In5As2Sb3 [Imm2], -4.5% biaxial strain in the (001) plane by PET-OMat-S (machine-learned potential) → V/N 32.2 Å³ per atom
MgLaCuZn [Imm2] by r2SCAN+SOC → V/N 21.1 Å³ per atom
Ti2WNi [Fm-3m], +0.5% uniaxial strain along [001] by HSEsol+SOC → V/N 14.1 Å³ per atom
Cd2Mg3ZnTe6 [P1] by r2SCAN0 → V/N 33.0 Å³ per atom
YSbO4 [I41/a] by MACE-MPA-0 (machine-learned potential) → V/N 13.0 Å³ per atom
YTi3 [P63/mmc] by PBEsol → V/N 19.9 Å³ per atom
Pt5Ga [Cmmm] by r²SCAN → V/N 15.1 Å³ per atom
NbWSiP [Imm2] by PET-OMat-S (machine-learned potential) → V/N 15.7 Å³ per atom